Computed values

V_O plus 2 N replacing 2 neighboring O, near the a-HfO₂/a-InGaZn₄O₇ heterointerface, 0.2 Å into the a-HfO₂ from interface 1
functional: HSE06
remark: one site in one model; one charge is only metastable; the glass itself may hold the carrier; the defect moves or rebonds away from this site; this method missed its lab check
(+4/+3) charge transition level above the a-InGaZn₄O₇ VBM: 2.52 eV
(+3/+2) charge transition level above the a-InGaZn₄O₇ VBM: 2.53 eV
(+1/0) charge transition level above the a-InGaZn₄O₇ VBM: 2.50 eV

the reaction CHCHCCH* → CHCCH* + CH* on Si-terminated hexagonal MoSi2(10-11)
functional: r2SCAN+rVV10//rev-vdW-DF2
remark: not checked against measurements
energy of reaction with all species adsorbed separately: 0.04 eV